Simulation summary

When one CO molecule in hydrogenated amorphous carbon (a-C:H) with 36% H (modelled as C96H54) (at one cell's bottleneck, in a ring of 21 C atoms, centred 1.32 Å from the nearest atom of the undisturbed glass, closest contact O to H 2.03 Å) is calculated with r2SCAN on r2SCAN+rVV10 geometries (remark: not checked against measurements; the glass is a bond-switching model; for the intact gas, which may also react with the glass), the permeation activation energy E_P (maximum along the most favorable pathway through the glass, measured from the free gas) is 1.46 eV and the E_TS − E_min for diffusion (TS: highest point of the easiest path through the glass, min: lowest-energy site) is 1.58 eV. We ran r2SCAN on r2SCAN+rVV10 geometries on one H2O molecule in hydrogen-free silicon oxycarbide glass with 9 atomic percent carbon (simulated as Si42C10O64) (at the migration bottleneck of one glass model, inside a ring with 7 Si and 7 O members, centred 2.28 Å from the nearest atom before gas insertion, tightest contact 1.88 Å from guest H to host O) (remark: not checked against measurements; the glass is a bond-switching model; for the intact gas, which may also react with the glass) and found that its permeation activation energy E_P (maximum along the most favorable pathway through the glass, measured from the free gas) is 0.30 eV and its E_TS − E_min for diffusion (TS: highest point of the easiest path through the glass, min: lowest-energy site) is 0.98 eV. We ran r2SCAN+rVV10 on one triplet O2 molecule in OSG network (SiCOH) of composition Si32C16O48H32 whose bridging units are 25% CH2 (at the limiting aperture of a single model cell, centered 1.78 Å from the closest atom of the undeformed glass, with a nearest contact of 2.22 Å from diffusant O to network H) (remark: not checked against measurements; the glass is a bond-switching model; the search can miss sites where the gas takes an electron or reacts) and found that its permeation activation energy E_P (maximum along the most favorable pathway through the glass, measured from the free gas) is 0.03 eV, its E_TS − E_min for diffusion (TS: highest point of the easiest path through the glass, min: lowest-energy site) is 0.28 eV and its ΔZPE (permeation barrier) is 0.03 eV. We ran rev-vdW-DF2 on r2SCAN+rVV10 geometries on one CO molecule in bond-switching model of amorphous SiO2 at normal density (at the migration bottleneck of one glass model, inside a ring with 7 Si and 7 O members, centred 2.18 Å from the nearest atom before gas insertion, tightest contact 2.46 Å from guest C to host O) (remark: not checked against measurements; the glass is a bond-switching model) and found that its permeation activation energy E_P (maximum along the most favorable pathway through the glass, measured from the free gas) is 1.01 eV and its E_TS − E_min for diffusion (TS: highest point of the easiest path through the glass, min: lowest-energy site) is 1.32 eV. We ran r2SCAN+rVV10 on one Xe atom in p-OSG (SiCOH) with 2 CH3 per 3 Si (cell composition Si27C18O45H54) (at the limiting aperture of a single model cell, centered 2.52 Å from the closest atom of the undeformed glass, with a nearest contact of 3.04 Å from diffusant Xe to network H) (remark: not checked against measurements; the glass is a bond-switching model; the top is approximate, as no saddle converged) and found that its permeation activation energy E_P (maximum along the most favorable pathway through the glass, measured from the free gas) is -0.11 eV, its E_TS − E_min for diffusion (TS: highest point of the easiest path through the glass, min: lowest-energy site) is 0.14 eV and its ΔZPE (permeation barrier) is 0.01 eV. When one NH3 molecule in amorphous phase of Si4O5N2 (at the bottleneck of one simulation cell, within a ring of 7 Si, 3 N and 4 O, centered 2.03 Å from the nearest atom of the unperturbed glass, shortest contact H···O 1.94 Å) is calculated with r2SCAN on r2SCAN+rVV10 geometries (remark: not checked against measurements; a learned potential made the glass; a lower path may be missing), the permeation activation energy E_P (maximum along the most favorable pathway through the glass, measured from the free gas) is 1.77 eV and the E_TS − E_min for diffusion (TS: highest point of the easiest path through the glass, min: lowest-energy site) is 2.36 eV. When one CO molecule in hydrogenated amorphous silicon nitride (SiN:H) with 20% H (modelled as Si44N62H26) (at one cell's bottleneck, centred 1.66 Å from the nearest atom of the undisturbed glass, closest contact C to H 2.24 Å) is calculated with PBE0-D3(BJ) on r2SCAN+rVV10 geometries (remark: not checked against measurements; the glass is a bond-switching model; bonds of the glass change; for the intact gas, which may also react with the glass; the gas reacts beyond the saddle), the permeation activation energy E_P (maximum along the most favorable pathway through the glass, measured from the free gas) is 2.55 eV and the E_TS − E_min for diffusion (TS: highest point of the easiest path through the glass, min: lowest-energy site) is 2.31 eV. When one triplet O2 molecule in PSG with a 1:8 P:Si atomic ratio (modeled as Si32P4O74) (bottleneck of one supercell, Si9P1O10 ring, centered 2.06 Å from the nearest atom of the pristine host, shortest guest–host distance 2.51 Å for O···O) is calculated with r2SCAN on r2SCAN+rVV10 geometries (remark: not checked against measurements; the glass is a bond-switching model; the search can miss sites where the gas takes an electron or reacts), the permeation activation energy E_P (maximum along the most favorable pathway through the glass, measured from the free gas) is 0.79 eV and the E_TS − E_min for diffusion (TS: highest point of the easiest path through the glass, min: lowest-energy site) is 0.83 eV. We ran PBE0-D3(BJ) on r2SCAN+rVV10 geometries on one Ne atom in Si28B6P4O75 glass (a borophosphosilicate with Si, B and P in the atomic proportions 14:3:2) (at one cell's bottleneck, in a ring of 5 Si, 1 B, 1 P and 7 O atoms, centred 2.25 Å from the nearest atom of the undisturbed glass, closest contact Ne to B 2.47 Å) (remark: not checked against measurements; the glass is a bond-switching model) and found that its permeation activation energy E_P (maximum along the most favorable pathway through the glass, measured from the free gas) is 0.33 eV and its E_TS − E_min for diffusion (TS: highest point of the easiest path through the glass, min: lowest-energy site) is 0.41 eV. We ran rev-vdW-DF2 on r2SCAN+rVV10 geometries on one Ne atom in amorphous phase of Al2O3 (remark: not checked against measurements; a learned potential made the glass) and found that its median permeation barrier over 5 cells (highest point on the lowest-barrier path through the glass, relative to the free gas) is 3.09 eV and its median of E_TS − E_min for diffusion over 5 cells (TS: highest point of the easiest path through the glass, min: lowest-energy site) is 2.71 eV. When one Ne atom in hydrogenated amorphous SiCN with 39 atomic percent hydrogen (simulated as Si36N22C28H54) (migration bottleneck in a single cell, within a ring of 12 Si, 5 C and 7 N, nearest atom of the unperturbed glass 1.75 Å from the center, Ne–H the shortest contact at 2.01 Å) is calculated with r2SCAN on r2SCAN+rVV10 geometries (remark: not checked against measurements; the glass is a bond-switching model), the permeation activation energy E_P (maximum along the most favorable pathway through the glass, measured from the free gas) is 0.76 eV and the E_TS − E_min for diffusion (TS: highest point of the easiest path through the glass, min: lowest-energy site) is 0.81 eV. We ran rev-vdW-DF2 on r2SCAN+rVV10 geometries on one Ar atom in amorphous SiOCN containing 11 atomic percent hydrogen (modeled as Si40O40N18C10H14) (migration bottleneck in a single cell, within a ring of 9 Si, 6 N and 3 O, nearest atom of the unperturbed glass 1.59 Å from the center, Ar–H the shortest contact at 2.31 Å) (remark: not checked against measurements; the glass is a bond-switching model) and found that its permeation activation energy E_P (maximum along the most favorable pathway through the glass, measured from the free gas) is 1.18 eV and its E_TS − E_min for diffusion (TS: highest point of the easiest path through the glass, min: lowest-energy site) is 1.45 eV. We ran r2SCAN on r2SCAN+rVV10 geometries on one Xe atom in non-crystalline SiO2 with 1 mol of OH per 6 mol of Si (simulation cell Si36O75H6) (at the limiting aperture of a single model cell, centered 1.1 Å from the closest atom of the undeformed glass, with a nearest contact of 2.69 Å from diffusant Xe to network H) (remark: not checked against measurements; the glass is a bond-switching model) and found that its permeation activation energy E_P (maximum along the most favorable pathway through the glass, measured from the free gas) is 1.76 eV and its E_TS − E_min for diffusion (TS: highest point of the easiest path through the glass, min: lowest-energy site) is 1.48 eV. When one CH4 molecule in Si22C22O33H66 model of organosilicate glass (SiCOH) with a methyl-to-silicon ratio of 1 (bottleneck geometry for a single cell: centre to nearest atom of the empty glass 1.76 Å, shortest guest–glass separation H···H 2.08 Å) is calculated with PBE0-D3(BJ) on r2SCAN+rVV10 geometries (remark: not checked against measurements; the glass is a bond-switching model; the gas only turns or shifts at the saddle; a lower path may be missing; the top is approximate, as no saddle converged), the permeation activation energy E_P (maximum along the most favorable pathway through the glass, measured from the free gas) is 0.55 eV and the E_TS − E_min for diffusion (TS: highest point of the easiest path through the glass, min: lowest-energy site) is 0.78 eV. We ran rev-vdW-DF2 on r2SCAN+rVV10 geometries on one Xe atom in hydrogenated amorphous SiCN with 21 atomic percent hydrogen (simulated as Si46N32C26H28) (migration bottleneck in a single cell, within a ring of 6 Si, 3 C and 3 N, nearest atom of the unperturbed glass 1 Å from the center, Xe–H the shortest contact at 2.07 Å) (remark: not checked against measurements; the glass is a bond-switching model) and found that its permeation activation energy E_P (maximum along the most favorable pathway through the glass, measured from the free gas) is 7.27 eV and its E_TS − E_min for diffusion (TS: highest point of the easiest path through the glass, min: lowest-energy site) is 6.93 eV. When one Xe atom in non-crystalline SiC hydrogenated to 42 at.% H (cell formula Si40C44H60) is calculated with PBE0-D3(BJ) on r2SCAN+rVV10 geometries (remark: not checked against measurements; the glass is a bond-switching model; in some cells the top is approximate, as no saddle converged), the median permeation barrier over 5 cells (highest point on the lowest-barrier path through the glass, relative to the free gas) is 3.33 eV and the median of E_TS − E_min for diffusion over 5 cells (TS: highest point of the easiest path through the glass, min: lowest-energy site) is 3.09 eV. When one Ne atom in amorphous sp²-BN (at the migration bottleneck of one glass model, inside a ring with 9 B and 9 N members, centred 2.17 Å from the nearest atom before gas insertion, tightest contact 2.36 Å from guest Ne to host N) is calculated with r2SCAN on r2SCAN+rVV10 geometries (remark: not checked against measurements; the glass is a bond-switching model), the permeation activation energy E_P (maximum along the most favorable pathway through the glass, measured from the free gas) is 0.60 eV. We ran r2SCAN on r2SCAN+rVV10 geometries on one N2 molecule in amorphous phase of Si2N2O (guest in the ring of 5 Si, 4 N and 1 O forming one cell's bottleneck, centered 1.04 Å from the nearest atom of the guest-free glass, with a closest N–O contact of 2.19 Å) (remark: not checked against measurements; a learned potential made the glass; for the intact gas, which may also react with the glass) and found that its permeation activation energy E_P (maximum along the most favorable pathway through the glass, measured from the free gas) is 6.82 eV and its E_TS − E_min for diffusion (TS: highest point of the easiest path through the glass, min: lowest-energy site) is 6.23 eV.